Calculated properties

When a neutral yttrium-site vacancy in Mg3Y2Cu (space group R-3m, no. 166) (supercell size: 24 atoms) is calculated with DFT-r2SCAN, the mean outward shift of the defect site's first shell of neighbours is 0.062 Å and the largest shift of a host atom is 0.344 Å.
We ran WC on the neutral boron interstitial in LaAu4Sb (space group F-43m, no. 216) (supercell size: 24 atoms) and found that its density of states within about 0.4 eV of the Fermi level is 0.386 states/eV per atom.
We ran SevenNet-0 (machine-learned potential) on Hf5TiSn2Ge (space group Amm2, no. 38) and found that its volume is 20.9 Å³/atom.
We ran DFT-PBEsol on In6Bi2SbSe3 (space group C2/m, no. 12) and found that its volume is 26.8 Å³/atom.
When Mg3Y3Pd2Au (space group P-62m, no. 189) is calculated with DFT-PBEsol, the lowest optical phonon at the zone centre (negative if imaginary) is 74.55 cm⁻¹.
We ran DFT-PBEsol on a (110) slab of CaNiGa2 (space group Cmcm, no. 63) (t_film = 3.7 Å) and found that its work function is 3.31 eV.
We ran AM05 on RuCoCuAl (space group F-43m) and found that its density of states within about 0.4 eV of the Fermi level is 1.146 states/eV per atom, its spin polarisation near the Fermi level is -33.87 % and its largest spin moment on one atom is 0.993 μB.
We ran DFT-HSE06 on a (100) slab of YBiSe (space group P4/nmm, no. 129) (t_film = 8.4 Å) and found that its theoretical band gap is 0.94 eV.
We ran DFT-r2SCAN on a (001) slab of SrLa4Se5 (space group I4/mmm, no. 139) (t_film = 15.1 Å) and found that its surface energy is 0.55 J/m2.
We ran DFT-r2SCAN on the (100) surface of Cd2Zn3SSe4 (space group C2) (9.1 Å film) and found that its surface energy is 0.75 J/m2.
When a tin-for-indium substitution (next to 2 As and 2 Sb) in In3Al3As4Sb2 (space group Cm, no. 8) (site fraction 1/9) is calculated with DFT-r2SCAN (remark: doubtful), the substitution energy is 1.02 eV.
When a film with its surfaces parallel to the (10-10) planes of ScPtSn (approximately 8 Å thick) is calculated with DFT-HSE06, the theoretical band gap is 0.00 eV.
We ran r²SCAN+D3(BJ)-ATM on a neutral arsenic-site vacancy in Ga4NP2As (space group P3m1, no. 156) (relative to the pure elements, supercell of 32 atoms) and found that its defect formation energy is 2.77 eV.
We ran DFT-PBEsol on PdNi3 (space group R-3m, no. 166) and found that its density of states within about 0.2 eV of the Fermi level is 1.620 states/eV per atom, its mean Fermi velocity is 2.542 10⁵ m/s, its spin polarisation near the Fermi level is -76.09 % and its largest spin moment on one atom is 0.711 μB.
When a sheet of HfZrS2Se2 (space group Pm) (2 layers) is calculated with rVV10 (remark: doubtful), the electron affinity is 5.22 eV.
We ran rVV10 on an isolated sheet of Nb2Sn3S7Se3 (space group Cm, no. 8) (layer number N = 1) and found that its energy of formation is -0.55 eV/atom.
We ran DFT-r2SCAN on a (100) slab of CaHfV2O8 (space group I-4m2, no. 119) (t_film = 3.5 Å) and found that its surface energy is 0.73 J/m2.
We ran r²SCAN+rVV10 on a neutral O vacancy (next to 1 Bi, 1 Ir and 1 Sc) in Sc2IrBiO8 (space group Cmmm) (24-atom cell) (remark: not the ground state) and found that its net spin moment of the cell is 4 μB and its largest spin moment on one atom is 0.946 μB.
We ran rVV10 on an isolated sheet of CaPb2O2Cl2 (space group C2/m, no. 12) (layer number N = 1) and found that its hole mass (harmonic mean over directions) is 4.501 m_e.
When a (10-10) slab of Sc4PdCu2Ga (space group R-3m, no. 166) (t_film = 5.3 Å) is calculated with HISS, the theoretical band gap is 0.00 eV.
We ran MEAM (force field) on TiNi8 (space group I4/mmm, no. 139) and found that its elastic constant C44 is 120.9 GPa, its Poisson's ratio (Hill average) is 0.319, its longitudinal speed of sound in a polycrystal is 5.677 km/s, its transverse speed of sound in a polycrystal is 2.926 km/s and its elastic Debye temperature is 435.3 K.
When O substituting for F (2-fold site) in LiTl4F5 (space group I4/m) (1 in 15) is calculated with DFT-HSE06 (remark: doubtful: the moment doesn't fit the electron count, so bands are partly filled on this k-mesh), the theoretical widest gap near the Fermi level is 2.452 eV, the theoretical gap between filled and empty levels is 0.000 eV, the net spin moment of the cell is 0.500 μB and the largest spin moment on one atom is 0.172 μB.
When CaNiN (space group P42/mmc, no. 131) is calculated with PBEsol+DMFT, the largest lasting moment of a d shell in the paramagnet is 0.188 μB and the largest instantaneous moment of a d shell is 1.031 μB.
When ordered NbMoS1.5Se2.5 (space group P3m1, no. 156) is calculated with GFN1-xTB (tight binding), the density of states within about 0.4 eV of the Fermi level is 0.557 states/eV per atom.